Computed values

* InGaZnO<sub>4</sub> in the amorphous state, O atom (of a hydroxyl; neighbours Ga at 2.11 Å (which has 5 O), Zn at 2.11 Å (6 O), In at 2.19 Å (5 O); H at 0.969 Å; 0.97 Å from the defect) at interstitial H (charge +1; as a hydroxyl; nearest metals Ga at 2.6 Å, In at 2.6 Å, Zn at 2.6 Å, Zn at 2.9 Å and Ga at 3.2 Å), 1 eV broadening, energy scale calibrated to ZnO's measured peak: r2SCAN with half a core hole (remark: not checked against measurements; a learned potential made the glass; includes a lasting rearrangement of the glass) cross section at the 1st of 2 maxima in the O K-edge NEXAFS spectrum 1.43 Mb, O K-edge absorption cross section at the 2nd of 2 peaks 0.93 Mb